At the PBEsol on r2SCAN geometries level, the recoil ejection of Cl from the surface of Mo(110), with half a layer of O in threefold hollows (2×1), then modified (added Cl: 3.6 per nm²) (kick along the outward normal to the Cl atom, which has 3 Cl-Mo bonds to the surface and is outermost, 1.12 nm² cell at 0 K) (remark: the same calculation in r2SCAN missed its lab check on differences between elements' cohesive energies) shows a frozen-atom removal energy (to take neutral Cl far away with every atom frozen) of 4.37 eV.
According to RPBE on rescaled r2SCAN geometries, cleavage through a sheet of Cr on Ir sites in the (111) plane of Ir (space group Fm-3m) (3.91 Cr per nm² or 1 per 4 primitive cells of the plane, neutral cell, cut between atomic planes 2.22 Å apart) (remark: the same calculation in r2SCAN missed its lab check) has a change in the relaxed work of separation per Cr atom (its segregation energy from the crystal to the new surface, negative if it embrittles) of 0.42 eV and a relative change in the relaxed work of separation (from the pure crystal's) of 6.1 %.
At the rev-vdW-DF2 level, the band of the Si-O stretch of OH bonded to Si (mixed with the bend of OH bonded to Si; motion of the slab's own bonds; the lower in wavenumber of 2 such; 3 modes per cell) at the reacting site before the step Sn-O-H* + HfCl4 → Sn-O-HfCl3* + HCl (earlier: SnCl4 binds at O-H and loses Cl as HCl, then H2O replaces the grafted group's Cl with OH, releasing HCl (three times)) on hydroxylated (101) face of α-cristobalite SiO₂ with 4.9 OH nm⁻² present as single silanols (1.6 nm² cell) shows a mean length of the stretching bonds of 1.639 Å.
At the rev-vdW-DF2 level, an ordered monolayer of the carboxylic acid C12H22O2 (R-COOH → RCOO* + ½ H2, R = undec-10-enyl) on bare Ru(0001) (4.54 molecules per nm², 2 per cell) shows a number of gauche bonds in the tails of 0 per cell, a mean number of bonds to the surface of 2 per molecule and a mean bond length from the molecule's O to the surface's Ru of 2.10 Å.
At the r2SCAN+rVV10//rev-vdW-DF2 level, solid Cr(C10H10)(CO)3 (C10H10 has SMILES CC1=Cc2ccccc2C1) (molecular crystal, space group P212121, 4 formula units per primitive cell) (remark: the same calculation in rev-vdW-DF2 missed its lab check on differences between like compounds; melting and decomposition are ignored) shows a log10 of the vapor pressure in Pa (25 °C) of -4.6, a log10 of the vapor pressure in Pa (75 °C) of -1.5, a log10 of the vapor pressure in Pa (125 °C) of 0.8, a log10 of the vapor pressure in Pa (175 °C) of 2.5 and a sublimation temperature at a vapor pressure of 1 Torr of 436 K.
According to PBEsol, the band of the O-H stretch of hydrogen-bonded OH bonded to two Hf (one mode per cell) at the reacting site before the step O-H* + SiMe3(NMe2) → O-SiMe3* + HNMe2 on amorphous HfO2 with 6.7 OH per nm² (1.2 nm² cell) (remark: not checked against measurements; one small patch, and a learned potential made the glass) has an infrared intensity (per cell, field normal to the surface) of 6.5 km/mol.
According to r2SCAN, the Nb–vacancy pair moving on the Zr sublattice in rock salt zirconium nitride (path: the lowest for long-range travel) (remark: not checked against measurements) has a migration barrier of 4.24 eV.
According to r2SCAN with half a core hole, an O atom (neighbours Ga at 1.82 Å (which has 5 O), Ga at 1.94 Å (5 O), In at 2.18 Å (6 O)) in amorphous InGaZnO4 (cooled at 270 K/ps) (defect-free, quenched sample 5, rearranged to a lower form, 1 eV broadening, energy scale calibrated to ZnO's measured peak) (remark: such values missed their lab check; a learned potential made the glass) has an onset of the O K-edge absorption (where the cross-section reaches 0.25 Mb) of 532.32 eV, a centroid of the O K-edge absorption (over 528 to 548 eV) of 539.10 eV, a peak energy of the O K-edge absorption (1st of 2 peaks) of 535.8 eV and a peak energy of the O K-edge absorption (2nd of 2 peaks) of 540.8 eV.
According to harmonic transition-state theory on r2SCAN+rVV10//rev-vdW-DF2, CH₃CH₂OH* → CH₂CH₂OH* + H* on Rh(111) with 2.5 nm⁻² of preadsorbed N,N'-dimethylacetamidinate (1.57 nm² cell, Me-amd: N,N'-dimethylacetamidinate) (remark: the same calculation in rev-vdW-DF2 missed its lab check on clean surfaces' barriers; the slab's lower magnetic state isn't used) has a log10 of the forward rate constant in s⁻¹ (200 °C) of 5.2, a log10 of the forward rate constant in s⁻¹ (300 °C) of 6.4, a log10 of the forward rate constant in s⁻¹ (400 °C) of 7.3 and a log10 of the backward rate constant in s⁻¹ (300 °C, per site at unit coverages) of 6.9.
According to PBEsol, W_4 on clean monoclinic ZrO₂(1̄11) (lowest form found, unreacted with the surface) (remark: the same calculation in r2SCAN+rVV10 missed its lab check) has an energy per atom relative to the bulk metal of 3.18 eV and a binding energy per atom against free atoms (positive if bound) of 5.96 eV.
At the r2SCAN+rVV10 with HSE06 band edges level, P on Al's site in Al4Sb3As (space group P-43m) (an ordered alloy) (remark: spin-orbit coupling matters here, and is left out) shows a transition level above valence band (+1/0) of 0.69 eV and a transition level below conduction band (+1/0) of 0.73 eV.
At the DD-r2SCAN level, a Sn atom occupying a Cd lattice site (Sn_Cd) in zinc blende cadmium telluride (in its lowest form at each charge) (remark: not checked against measurements) shows a relaxation volume (charge +2, Fermi level at the valence band top) of 17.0 Å³, a relaxation volume (charge +2, Fermi level at the conduction band bottom) of 43.8 Å³, a slope of the formation energy with tensile biaxial strain in the (001) plane (charge +2, Fermi level at the valence band top) of -29 meV/% and a slope of the formation energy with tensile strain under uniaxial stress along [110] (charge +2, Fermi level at the valence band top) of -15 meV/%.
According to HSE06 on r2SCAN geometries, an In atom (with a share of the trapped electrons; neighbours O at 2.07, 2.15 and 2.27 Å; nearest metal In at 2.75 Å; 3.99 Å from the defect) at interstitial H (charge -1; as a hydroxyl; nearest metals In at 2.6 Å, In at 2.7 Å, In at 2.7 Å, In at 2.9 Å and In at 2.9 Å) in amorphous form of In₂O₃ (remark: such values missed their lab check, which had only other elements; a learned potential made the glass; metals trap two of the electrons, and in HSE06 such forms are almost never as stable as charge +1; includes a lasting rearrangement of the glass) has a quadrupole coupling C_Q of ¹¹⁵In of 350 MHz and a field-gradient asymmetry η of 0.48.
According to r2SCAN, a Ga atom (bonded to 5 O; 3.26 Å from the defect) at an O vacancy (charge 0; the missing O was bonded to 3 Ga; nearest metals Ga at 1.5 Å, Ga at 1.6 Å, Ga at 2.1 Å, Ga at 3.3 Å and Ga at 3.4 Å) in a-InGaO (In:Ga = 1:5) (remark: not checked against measurements; a learned potential made the glass; with the core hole its sign may differ) has an initial-state Ga 1s binding-energy shift (relative to its element's mean in the defect-free film) of -0.27 eV and an initial-state Ga 1s binding-energy shift (relative to the same atom without the defect) of 0.01 eV.
At the ωB97M-V/SMD//B3LYP-D4 level, Si-Ge bond oxidation by H₂O₂ + NH₃ in water (SiGe, cluster model Si(GeH₃)₃-GeH₃) (3 further explicit waters, etchant at 1 mol/L, its parts already together, multistep oxidation) (remark: this method missed its lab check) shows a Gibbs energy of the reactant complex relative to the separated reactants (25 °C) of 26.9 kJ/mol, a Gibbs energy of the first transition state relative to the separated reactants (Si-O forms, 25 °C) of 65.1 kJ/mol, a Gibbs energy of the intermediate relative to the separated reactants (adduct, 25 °C) of 59.0 kJ/mol, a Gibbs energy of the second transition state relative to the separated reactants (Ge-O forms, Si-Ge breaks and O-O breaks, 25 °C) of 99.3 kJ/mol and a Gibbs energy of the product complex relative to the separated reactants (25 °C) of -370.4 kJ/mol.
According to r2SCAN+rVV10, one Ne atom in amorphous HfAl₂O₅ network (at one cell's lowest site, centred 2.23 Å from the nearest atom of the undisturbed glass, closest contact Ne to O 2.37 Å) (remark: not checked against measurements; a learned potential made the glass) has a solution energy (from the free gas, negative if bound) of 0.65 eV and a zero-point correction to the solution energy of 0.04 eV.
At the transition-state theory with Eckart tunneling on ωB97M-V//ωB97X-D3(BJ) level, the protonolysis reaction MoO₂(OH)Br(g) + H₂O(g) → MoO₂(OH)₂(g) + HBr(g) (remark: this method missed its lab check on rates) shows a log10 of the reaction probability per collision (100 °C, high-pressure limit) of -11.0, a log10 of the reaction probability per collision (200 °C, high-pressure limit) of -9.7, a log10 of the reaction probability per collision (300 °C, high-pressure limit) of -8.8 and a log10 of the reaction probability per collision (400 °C, high-pressure limit) of -8.1.
According to PBEsol + Landauer transport, Cu in the Σ19 (331)[11̄0] symmetrical tilt grain boundary of fcc Al (interstitial, 2.88 solute atoms per nm²) (remark: the same calculation in r2SCAN missed its lab check on pure metals' clean boundaries; may not be converged) has a specific resistance added to the clean boundary's of 0.053 fΩ m², a specific resistance of 0.391 fΩ m², a mean electron reflection probability of 36.3 % and a Landauer conductance per area of 0.9284 ×10¹⁵ S/m².
At the rev-vdW-DF2 level, *Hf(NH)F₂ → *Hf(NH)F + *F on the Hf/N-terminated HfN(100) facet (remark: this method puts whole depositions too far uphill) shows a reaction energy (each species adsorbed separately) of 0.07 eV.
According to r2SCAN, an O atom (bonded to 2 Ga and 1 Zn; 3.97 Å from the defect) at an O vacancy (charge +2; the missing O was bonded to 2 Ga and 2 Zn; nearest metals Ga at 2.1 Å, Ga at 2.3 Å, Zn at 2.4 Å, Zn at 2.7 Å and Ga at 3.6 Å) in a-GaZnO (Ga:Zn = 2:1) (remark: such values missed their lab check; a learned potential made the glass) has a quadrupole coupling C_Q of ¹⁷O of 4.58 MHz and a field-gradient asymmetry η of 0.04.
At the HSE06 ΔSCF on r2SCAN+rVV10 geometries level, a surface Zn atom (bonded to 2 F and 2 O, and to O of the adsorbate; 1.0 Å below the adsorbate-free surface's top heavy atom) beside reacted hexafluoroacetylacetone (enol) (split into C5HF6O2 (on Zn) and H (on O)) on fluorinated ZnO(101̄0) surface of wurtzite, 11.9 F per nm² (coverage 0.75 per nm²) (remark: its lab check passed, but had no case like this; the surface is metastable, as it has a lower form; its calibration, in a metal, may not carry over; other products may be lower) shows a core-level Zn 2p3/2 binding energy (from the vacuum level of the adsorbate-free surface, calibrated to one measured line) of 1028.52 eV.
At the HSE06 ΔSCF on r2SCAN+rVV10 geometries level, a Hf atom (in C9H17HfN2; bonded to 2 N and 5 C, and to F of the surface) of reacted HfCp(NMe2)3 (split into C9H17FHfN2 (with F from the slab, with no bond to the surface) and C2H6N (on Si)) on Si(100)-(2×1), with one F on each dimer atom (coverage 0.85 per nm²) (remark: its lab check passed, but had no case like this; its calibration, in a metal, may not carry over; other products may be lower; less sure for a transition metal in a compound) shows a core-level Hf 4f7/2 binding energy (from the vacuum level of the adsorbate-free surface, calibrated to one measured line) of 21.45 eV.
At the r2SCAN level, the polar Pca2₁ phase of HfO₂ with 3.12 cat.% Al and 3.12 cat.% P (stress-free, one quasi-random Hf30AlPO64 cell) (remark: not checked against measurements; a more distorted form of the stress-free polar phase is lower) shows a lattice constant a of 5.265 Å, a lattice constant b of 5.023 Å and a lattice constant c of 5.056 Å.
According to r2SCAN on r2SCAN+rVV10 geometries, an N atom (in a molecule with no bond to the surface; bonded to 2 C and Si; accepting an H bond from N; one of 3 alike) of intact adsorbed SiH(NMe2)3 on β-Si₃N₄(0001) termination carrying 6.0 NH₂ + 6.0 NH per nm² (coverage 0.67 per nm²) has a Bader charge of N (ground state) of -1.56 e, a Bader charge of N (with the core hole, counting its charge) of -1.33 e and an adsorbate's gain of Bader electrons with the core hole (which overstates the charge transfer) of 0.07.
At the BEEF-vdW on rescaled rev-vdW-DF2 geometries level, a single Rh_Ti substitution 2.2 Å below the (100) surface of TiN (remark: the same calculation in rev-vdW-DF2 missed its lab check on pure metals) shows a substitution energy (Rh taken from solid Rh, Ti returned to solid Ti) of 5.17 eV and a segregation energy (from the like site 4.2 Å deep, negative if this site is favored) of -0.38 eV.
At the PBEsol on HSE06 geometries level, the Ge-O pair (Ge_Al–O_N) in wurtzite aluminum nitride (space group P6₃mc) (charge -1, spin 1/2, about C1 symmetry, nucleus: N with 4 Al at 1.88 to 1.90 Å, 3.47 Å from the atom with the most spin) (remark: this charge is never the stable one) shows an isotropic ¹⁴N hyperfine coupling a of 16.9 MHz, an axial ¹⁴N hyperfine coupling b (A∥ = a + 2b) of 1.37 MHz, a quadrupole coupling eQVzz/h of ¹⁴N of 0.15 MHz and a net spin on the atom (in its Voronoi cell) of 0.037 electrons.
At the harmonic transition-state theory on optB88-vdW//rev-vdW-DF2 level, the reaction Si2H6* + Cl* → SiH3SiH2* + HCl* on Si-terminated PtSi(011) (axes b < a < c) precovered with 6.3 Cl per nm² (1.58 nm² cell) (remark: the same calculation in rev-vdW-DF2 missed its lab check on clean surfaces' barriers; the barrier may be too high, as the path starts above the reactants' lowest state; the surface itself rearranges; the layer rearranges into a higher form than its reference, and a lower one may exist) shows a log10 of the backward rate constant in s⁻¹ (300 °C, per site at unit coverages) of 2.5.
At the r2SCAN level, an extra Ir atom in amorphous CaMgSi2O6 (charge +2, mean over cells' lowest sites) (remark: this method missed its lab check; a learned potential made the glass) shows a distance from Ir to its nearest atom of 1.99 Å.
According to r2SCAN, an O atom (bonded to 1 Ga and 2 Zn; to 2 Ga and 2 Zn without the defect; 2.97 Å from the defect) at an O vacancy (charge 0; the missing O was bonded to 2 Ga and 1 Zn; nearest metals Zn at 1.5 Å, Ga at 1.6 Å, Ga at 2.5 Å, Zn at 3.0 Å and Ga at 3.3 Å) in a-GaZnO (Ga:Zn = 1:1) (remark: such values missed their lab check; a learned potential made the glass) has a quadrupole coupling C_Q of ¹⁷O of -3.11 MHz and a field-gradient asymmetry η of 0.47.
According to HSE06 on r2SCAN geometries, an O atom (bonded to 4 In; 2.63 Å from the defect) at an O vacancy holding two H (charge +2; as one H on metal and a hydroxyl; the missing O was bonded to 3 In and 1 Ga; nearest metals In at 2.1 Å, Ga at 2.2 Å, In at 2.2 Å, In at 2.5 Å and In at 3.4 Å) in a-InGaO (In:Ga = 3:1) (remark: such values missed their lab check; a learned potential made the glass) has a quadrupole coupling C_Q of ¹⁷O of -3.04 MHz.
At the r2SCAN+rVV10 level, a top Ge atom (originally bonded to 5 O) carrying 4 acac (the surface has 4 H on its O atoms) on bare rutile GeO2(110) (1.43 nm² cell) (remark: crowded by its periodic images; sensitive to the slab's thickness) shows a Bader charge of the Ge atom of 2.62 e, a total Bader charge of the ligands of -2.47 e, an outward displacement of the Ge atom of 3.47 Å, a length of the Ge atom's shortest bond to the surface of 1.93 Å and a number of the Ge atom's remaining bonds to the surface of 1.
According to r2SCAN with semicore states, a Ga atom (bonded to 4 O at 1.82 to 1.87 Å) in amorphous mixed oxide of indium, gallium and zinc in the atomic proportions 1:4:1 (defect-free, quenched sample 3) (remark: such values missed their lab check; a learned potential made the glass) has a quadrupole coupling C_Q of ⁷¹Ga of 17.5 MHz.